Simulation summary

PET-OMat-S (machine-learned potential) gives Sr3V2Se7 in I4/mmm (under 4.5 GPa pressure) a mean atomic volume of 24 Å^3/atom.